Calculations on a neutral Ga vacancy in Sc5Ga2N7 (space group C2/m) (42-atom cell, from the pure elements) with DFT (PBEsol) yield a formation energy of 5.08 eV. Calculations on a neutral missing Sc atom in SrSc2FeO6 (space group R-3) (30-atom supercell, referenced to the pure elements) with HSE06 hybrid DFT (remark: doubtful: it includes the strain energy of another functional's geometry) yield a formation energy of 8.22 eV. Calculations on a neutral Cr-on-Co antisite in Nb2Cr3Co (space group R-3m) (24-atom cell, from the pure elements) with TM (remark: doubtful: it includes the strain energy of another functional's geometry) yield a formation energy of 0.25 eV. With r²SCAN+SOC, we obtain for neutral Pd on the Ge site in La2Pd5Ge2 (space group P4/mmm) (36-atom supercell, referenced to the pure elements) (remark: doubtful: it includes the strain energy of another functional's geometry) a formation energy of 0.26 eV. With r2SCAN meta-GGA, we obtain for a neutral Cu vacancy (site 1 of 2) in Cu3SbTe4 (space group I-42m) (40-atom cell, from the pure elements) a formation energy of 0.37 eV. With BEEF-vdW, we obtain for neutral Se on the In site (next to 1 Se and 5 Te) in In4Ga3Te6Se (space group P-1) (28-atom supercell, referenced to the pure elements) (remark: doubtful: it includes the strain energy of another functional's geometry) a formation energy of 0.89 eV. Calculations on a neutral Al vacancy (site 2 of 3) in CaAl3Ge (space group P1) (25-atom cell, from the pure elements) with HSE06 hybrid DFT (remark: doubtful: it includes the strain energy of another functional's geometry) yield a formation energy of 0.32 eV. With r2SCAN meta-GGA, we obtain for a neutral H interstitial in CrIr2Rh (space group Amm2) (32-atom cell, from the pure elements) a formation energy of 0.42 eV. With HSE06 hybrid DFT, we obtain for a neutral missing Al atom in BaAl2Se2Te2 (space group Cccm) (28-atom supercell, referenced to the pure elements) a formation energy of 3.95 eV. With r2SCAN meta-GGA, we obtain for a neutral O vacancy in CaCu7O12 (space group Im-3) (40-atom cell, from the pure elements) a formation energy of 0.88 eV. Calculations on a neutral Br vacancy in Cs2SrMnBr6 (space group P-3m1) (30-atom cell, from the pure elements) with MACE-MPA-0 (machine-learned potential) yield a formation energy of 2.64 eV. Calculations on a neutral missing O atom (next to 1 Mo and 1 Nb) in VNbMo2O10 (space group P4mm) (28-atom supercell, referenced to the pure elements) with HSE06 hybrid DFT (remark: doubtful: it includes the strain energy of another functional's geometry) yield a formation energy of 4.68 eV.